Simulation summary

At the transition-state theory on rev-vdW-DF2//r2SCAN+rVV10 level, the reaction [C2H2N3]* + Ru(tmm)(CO)3 → [C2H2N3]Ru(tmm)(CO)2* + CO (Ru(tmm)(CO)3 = tricarbonyl(trimethylenemethane)ruthenium) at a full inhibitor layer of 1,2,4-triazole (bound by triazole + OH* → C2H2N3* + H2O; 3.4 per nm²), less one molecule per cell, on amorphous SiO2 surface with an OH density of 4.1 nm⁻² (A = 1.45 nm², P = 10 Pa) (remark: not checked against measurements; from a constrained structure, not a true saddle; one patch of a glass that a learned potential made; the slab has a lower form; with estimated vibrations) shows an activation energy for reaction out of the adsorbed state from the Arrhenius equation at 250 °C of 1.90 eV, a log10 of the rate constant from the adsorbed state in s⁻¹ at 250 °C of -5.5, a log10 of the backward rate constant (s⁻¹) at 250 °C of 4.7 and a log10 of the reaction probability per surface collision at 250 °C of -18.3.

At the transition-state theory on r2SCAN+rVV10 level, the reaction Ru(tmm)(CO)3 → Ru(tmm)(CO)2* + CO* (Ru(tmm)(CO)3 = tricarbonyl(trimethylenemethane)ruthenium) at a full inhibitor layer of thiophene (bound by thiophene → C4H4S*; 2.5 per nm²) on bare Ru(0001) (1.57 nm² cell, gas at 10 Pa) (remark: not checked against measurements; an unconfirmed saddle; with estimated vibrations) shows an activation energy for reaction out of the adsorbed state from the Arrhenius equation at 250 °C of 0.50 eV, a log10 of the first-order pre-exponential factor for reaction of the adsorbed species in s⁻¹ at 250 °C of 12.5, a log10 of the rate constant from the adsorbed state in s⁻¹ at 250 °C of 7.7, a log10 of the backward rate constant (s⁻¹) at 250 °C of -0.5 and a log10 of the forward turnover frequency in s⁻¹ at 250 °C, neglecting the reverse reaction of 1.5.

According to transition-state theory on rev-vdW-DF2//r2SCAN+rVV10, the reaction N-H* + Hf(NMe2)4 → N-Hf(NMe2)3* + HNMe2 (Hf(NMe2)4 = tetrakis(dimethylamido)hafnium) at a full inhibitor layer of hexafluoroacetylacetone (enol) (bound by Hhfac + NH2* → C5HO2F6* + NH3; 1.7 per nm²) on amorphous Si3N4 with 4.3×10¹⁴ cm⁻² NH2 and 4.3×10¹⁴ cm⁻² NH (A = 1.16 nm², P = 10 Pa) (remark: not checked against measurements; its edge-sharing tetrahedra may be unusually reactive; one patch of a glass that a learned potential made; the slab has a lower form; with estimated vibrations) has an activation energy for reaction out of the adsorbed state from the Arrhenius equation at 250 °C of 2.14 eV, a log10 of the rate constant from the adsorbed state in s⁻¹ at 250 °C of -12.0 and a log10 of the reaction probability per surface collision at 250 °C of -26.7.